Computed values

When orthorhombic barium silicide Ba₂Si₃ [#63] is calculated with PBEsol, the atomic volume is 26.4 Å3/atom.